## clean Si(001)-2×1 at an in-plane strain of −1.5%, neutral Ga atom on Si's site, 2.29 nm² cell
rev-vdW-DF2//r²SCAN+rVV10 results
remark: r2SCAN+rVV10 missed its lab check; includes a rearrangement of the surface; may include the trapping of the dopant's carrier
segregation energy from the ninth atomic layer to the second atomic layer (negative if favourable): -0.42 eV

## clean diamond(001)-2×1, neutral Sn atom on C's site, 1.01 nm² cell
rev-vdW-DF2//r²SCAN+rVV10 results
remark: r2SCAN+rVV10 missed its lab check; includes a rearrangement of the surface; its electronic state is in doubt; other bonds change too
segregation energy from the ninth atomic layer to the second atomic layer (negative if favourable): -9.87 eV

## clean Si(001)-2×1, strained by −3.0% in its plane, neutral N atom on Si's site, 2.22 nm² cell
RPBE//r²SCAN+rVV10 results
remark: r2SCAN+rVV10 missed its lab check; includes a rearrangement of the surface; the dopant has lost some of that site's bonds
segregation energy from the ninth atomic layer to the second atomic layer (negative if favourable): -0.88 eV